PET-OMAD-S+D3(BJ) (machine-learned potential) gives Cl(Se) (site 4 of 4) in trigonal Sn₃S₂Se₄ (No. 156) (1 in 16) a substitution energy of -1.03 eV.